DFT results

GLLB-SC predicts that GaB$_{2}$P$_{2}$Sb (space group P3m1) has a theoretical minimum direct band gap of 0.709 eV.
HSE06 predicts that the Cu-Sn compound Cu$_{4}$Sn (space group P4/nbm) has a cell volume per atom of 15.1 Å3/atom.